First-principles data

compound & symmetry & case & theory & remark & formation enthalpy [eV] \\
\hline
H-phase Ti$_2$AlN & - & neutral nitrogen vacancy defect (Vac$_\text{N}$), supercell size: 32 atoms, reference: pure elements & PBE & - & 4.5 \\
Zr$_3$CN & R32, no. 155 & neutral oxygen interstitial defect (O$_\text{i}$), supercell size: 30 atoms, reference: pure elements & PBEsol & - & -5.8 \\
Mg3Sn & P63/mmc & neutral Mg interstitial, 24-atom cell, Sn-rich & PET-OMAD-S (machine-learned potential) & - & 1.8 \\
ordered GaTe$_{0.5}$Se$_{0.5}$ & - & neutral gallium-on-selenium antisite (Ga$_\text{Se}$) in a sheet, supercell size: 36 atoms, reference: pure elements & PET-OMat-S (machine-learned potential) & - & 2.3 \\
WP & P-6m2 & neutral W vacancy, 36-atom cell, W-rich & PBE & - & 0.8 \\
orthorhombic PdSi & - & neutral silicon vacancy defect (Vac$_\text{Si}$), Pd-rich environment, 32 atoms per supercell & PBE & - & -0.3 \\
HfZrCN & Pmn2$_1$, no. 31 & neutral zirconium vacancy defect (Vac$_\text{Zr}$), supercell size: 32 atoms, reference: pure elements & PBE & - & 5.9 \\
ScGe$_2$SbTe$_5$ & P3m1, no. 156 & neutral tellurium vacancy defect (Vac$_\text{Te}$) (next to 3 Sc), supercell size: 36 atoms, reference: pure elements & LDA & doubtful: it includes the strain energy of another functional's geometry & 3.4 \\
NiSi & Pmmn & neutral C interstitial, 32-atom cell, Ni-rich & r²SCAN+rVV10 & doubtful: it includes the strain energy of another functional's geometry & 3.7 \\
ordered Ga$_{1.5}$Al$_{0.5}$AsBi & P3m1, no. 156 & neutral gallium vacancy defect (Vac$_\text{Ga}$) (site 2 of 3), supercell size: 32 atoms, reference: pure elements & PBEsol+D3 & doubtful: it includes the strain energy of another functional's geometry & 1.6 \\
ordered YSc$_{0.5}$Al$_{0.5}$N$_2$ & P2/m, no. 10 & neutral aluminum-on-yttrium antisite (Al$_\text{Y}$) (site 1 of 2), supercell size: 32 atoms, reference: pure elements & PBE & - & 1.6 \\
ordered MgGe$_{0.5}$Si$_{0.5}$O$_3$ & R3, no. 146 & neutral germanium-on-silicon antisite (Ge$_\text{Si}$), supercell size: 40 atoms, reference: pure elements & MACE-MPA-0+D3(BJ) (machine-learned potential) & - & 3.0 \\
RuIr$_3$O$_8$ & Cmmm, no. 65 & neutral oxygen vacancy defect (Vac$_\text{O}$) (site 1 of 3), supercell size: 24 atoms, reference: pure elements & SCAN & doubtful: it includes the strain energy of another functional's geometry & 4.0 \\
defect chalcopyrite CdIn$_2$Se$_4$ & I-4, no. 82 & neutral cadmium self-interstitial (Cd$_\text{i}$), supercell size: 35 atoms, reference: pure elements & r²SCAN+D4 & doubtful: it includes the strain energy of another functional's geometry & 1.6 \\
SnGe2SeTe2 & P3m1 & neutral Ge vacancy (6-fold site), 24-atom cell, from the pure elements & PBE & doubtful & 0.6 \\
MoVSeTe$_3$ & P3m1, no. 156 & neutral molybdenum-on-tellurium antisite (Mo$_\text{Te}$) (site 3 of 3), supercell size: 24 atoms, reference: pure elements & rev-vdW-DF2 & - & 4.2 \\
alpha-rhombohedral B & - & neutral boron self-interstitial (B$_\text{i}$), supercell size: 48 atoms, reference: pure elements & PBEsol & - & 4.4 \\
ordered Sn$_{0.5}$Ge$_{0.5}$S$_{0.5}$Se$_{0.5}$ & Pm, no. 6 & neutral sulfur-on-selenium antisite (S$_\text{Se}$) (next to 2 Ge and 1 Sn), supercell size: 32 atoms, reference: pure elements & MACE-MPA-0 (machine-learned potential) & doubtful: it includes the strain energy of another functional's geometry & 0.0 \\
C49 HfSi$_2$ & Cmcm, no. 63 & neutral silicon vacancy defect (Vac$_\text{Si}$) (next to 4 Hf and 4 Si), Si-rich environment, 30 atoms per supercell & PBEsol & - & 1.7 \\
TiPdGe & P31m, no. 157 & neutral carbon interstitial defect (C$_\text{i}$), supercell size: 27 atoms, reference: pure elements & PET-OMat-S (machine-learned potential) & - & 1.5 \\
löllingite (FeAs$_2$) & - & neutral iron vacancy defect (Vac$_\text{Fe}$), As-rich environment, 24 atoms per supercell & PBE & - & 1.4 \\
rock-salt LaAs & Fm-3m & neutral O interstitial, 32-atom cell, La-rich & r2SCAN & - & -2.3 \\
Ta$_2$BP & R-3m, no. 166 & neutral carbon interstitial defect (C$_\text{i}$), supercell size: 28 atoms, reference: pure elements & PBEsol & - & 2.8 \\
CdHgZnSe$_3$ & Imm2, no. 44 & neutral cadmium vacancy defect (Vac$_\text{Cd}$), supercell size: 30 atoms, reference: pure elements & PBE & doubtful: it includes the strain energy of another functional's geometry & 2.4 \\
CSi$_5$N$_8$ & I-4, no. 82 & neutral silicon vacancy defect (Vac$_\text{Si}$) (site 2 of 2), supercell size: 56 atoms, reference: pure elements & MACE-MPA-0 (machine-learned potential) & - & 8.4 \\
ordered SnGe$_{1.5}$Si$_{0.5}$N$_4$ & C2/m, no. 12 & neutral nitrogen vacancy defect (Vac$_\text{N}$) (next to 1 Ge, 1 Si and 2 Sn), supercell size: 28 atoms, reference: pure elements & PBEsol & - & 1.9 \\
MgSnN$_2$ & P-6m2, no. 187 & neutral lithium interstitial defect (Li$_\text{i}$), supercell size: 32 atoms, reference: pure elements & PET-OMAD-S (machine-learned potential) & - & -0.4 \\
L12 Ni$_3$Pd & - & neutral palladium-on-nickel antisite (Pd$_\text{Ni}$), Pd-rich environment, 32 atoms per supercell & PET-OMat-S (machine-learned potential) & - & 0.1 \\
Sr$_2$MnO$_4$ & I4/mmm, no. 139 & neutral copper interstitial defect (Cu$_\text{i}$), supercell size: 28 atoms, reference: pure elements & PW91 & doubtful: it includes the strain energy of another functional's geometry & 3.5 \\
ordered InP$_{0.25}$Sb$_{0.75}$ & Pmm2, no. 25 & neutral antimony vacancy defect (Vac$_\text{Sb}$) (site 1 of 2), supercell size: 32 atoms, reference: pure elements & PBE & - & 2.1 \\
Zr3Ni3Sb4 & I-43d & neutral Ni vacancy, 40-atom cell, from the pure elements & LDA & doubtful: it includes the strain energy of another functional's geometry & 1.2 \\
Mg$_2$CdZn$_3$O$_6$ & R3, no. 146 & neutral magnesium vacancy defect (Vac$_\text{Mg}$) (site 2 of 2), supercell size: 24 atoms, reference: pure elements & PET-OMat-S+D3(BJ) (machine-learned potential) & - & 8.7 \\